compound & space group & case & functional & remark & substitution energy E_sub [eV] \\
\hline
GaAl₃N₄ & P3m1 & Ga-site Zn (Zn_{Ga}), 1 out of 4 & DFT (LDA) & doubtful: it includes the strain energy of another functional's geometry & 2.46 \\
NbWSe4 & P-6m2 & Bi substituting for W, 1 in 4 & r2SCAN+D3(BJ) & - & 3.98 \\
YTaW₄ & F4̄3m & Ta-site Nb (Nb_{Ta}), 1 out of 4 & PET-OMat-S (machine-learned potential) & - & 0.02 \\
MgZnO2 & P-4m2 & Sb substituting for Mg, 1 in 8 & DFT (r2SCAN) & doubtful: it includes the strain energy of another functional's geometry & 6.49 \\
CsCl-type LaZn & Pm-3m & Li substituting for Zn, 1 in 16 & PET-OMat-S (machine-learned potential) & - & 0.73 \\
GeCS₄ & I4̄ & Ge-site Sb (Sb_{Ge}), 1 out of 5 & DFT (r2SCAN) & - & 1.56 \\
orthorhombic ZnSb & Pbca & Sn substituting for Sb, 1 in 16 & PET-OMat-S (machine-learned potential) & - & 0.45 \\
tetragonal tungsten silicide & I4/mmm & Si-site As (As_{Si}), 1 out of 18 & DFT (r2SCAN) & doubtful: it includes the strain energy of another functional's geometry & 1.40 \\